Compound & Symmetry & Functional & Atomic volume [Å^3/atom] \\
\hline
InAlSb2 & P-4m2 & DFT-HSE06 & 32.0 \\